1. PdPt2Al4 in C2/m, no. 12: GGA-PBEsol mean distance d_avg of the 6 nearest atoms from the Pd site 2.569 Å
2. PdOF3 in C2/m: rVV10 mean distance d_avg of the 6 nearest atoms from the Pd site 2.120 Å